We ran BEEF-vdW on HgCdMg2Te4 (I-4) and found that its m_e* is 0.11 mₑ.
We ran PBEsol on ZnBeSi2As4 (I-42m) and found that its m_e* is 0.16 mₑ.
We ran r2SCAN on LiYPtSn (F-43m) (remark: doubtful) and found that its m_e* is 1.12 mₑ.
When YLaAg2Se4 (P2/m) is calculated with LDA (VWN), the m_e* is 0.17 mₑ.
We ran PBEsol on SrGaPO (P3m1) and found that its m_e* is 0.30 mₑ.
We ran SCAN+rVV10 on InRb2CsBr2Cl2 (P2/m) and found that its m_e* is 0.73 mₑ.
When GeSbO2I (I4mm) is calculated with mTASK (remark: doubtful), the m_e* is 0.33 mₑ.
We ran r2SCAN on AlGa3P3N (R3m) and found that its m_e* is 0.17 mₑ.
We ran r2SCAN+D3(BJ) on ordered InP0.4As0.6 (I-4m2) and found that its m_e* is 0.04 mₑ.
When CaLiP (P63/mmc) is calculated with r2SCAN, the m_e* is 0.51 mₑ.
We ran GLLB-SC on Ba4AsSe2I (P2/m) (remark: doubtful) and found that its m_e* is 0.43 mₑ.
When PtPN (P213) is calculated with HSE06, the m_e* is 0.56 mₑ.